Calculated properties

Calculations on La2V2Ge3 in C2/m with DFT-r2SCAN yield a heat of formation of -0.67 eV per atom.

With DFT-r2SCAN, we obtain for Mo3N4 in Pbcn a heat of formation of -0.55 eV per atom.

Calculations on BaSiBi in P1 with DFT-r2SCAN yield a heat of formation of -0.67 eV per atom.

With DFT-r2SCAN, we obtain for BaGa3SbO5 in P41 a heat of formation of -1.80 eV per atom.